Calculated properties

Within an NMR calculation (GIPAW in r²SCAN-L, calibrated on measured shifts), Rb₄BeP₂ (No. 166) is found to have a shift of ³¹P of -131 ppm.
Within an NMR calculation (GIPAW in r²SCAN-L, calibrated on measured shifts), Be₄P₂S (No. 119) (element: P) is found to have a shift of ³¹P of -451 ppm.